Q: What does r²SCAN give for an O atom (bonded to 1 In, 2 Ga and 1 Zn; 3.61 Å from the defect) at interstitial H (charge +1; as a hydroxyl; nearest metals Zn at 2.5 Å, In at 2.7 Å, Ga at 3.2 Å, Ga at 3.4 Å and Zn at 3.5 Å) in a-InGaZnO4 (low density, 5.24 g/cc) (remark: such values missed their lab check; a learned potential made the glass)?
A: The ¹⁷O C_Q is -3.03 MHz and the EFG asymmetry parameter η is 0.07.